First-principles data

Ba4SnPb3S8 in P1
functional: PET-OMat-S (machine-learned potential)
transverse speed of sound in a polycrystal: 1.692 km/s
elastic Debye temperature: 177.1 K

In$_{2}$ScAlN$_{4}$ in P2/m, #10
functional: GGA-PBE
transverse speed of sound in a polycrystal: 4.070 km/s
elastic Debye temperature: 595.6 K

Cs$_{2}$NiPd$_{2}$Se$_{4}$ in Fmmm, #69
functional: GGA-PBE
transverse speed of sound in a polycrystal: 1.000 km/s
elastic Debye temperature: 107.0 K

Cd2Zn2SiGeS8 in C2/m
functional: PET-MAD-S 1.6+D3(BJ) (machine-learned potential)
transverse speed of sound in a polycrystal: 2.473 km/s
elastic Debye temperature: 307.9 K